Computed values

Ag₄Sr₂SbAs₃ in P4̄m2, neutral As monovacancy (V_As) (8-fold site), 30-atom cell, from the pure elements by r²SCAN → formation energy 0.12 eV
ZnRh₃W₂ in P4/mmm, neutral Zn monovacancy (V_Zn), 24-atom cell by GGA-PBEsol → density of states within about 0.4 eV of the Fermi level 0.692 states/eV per atom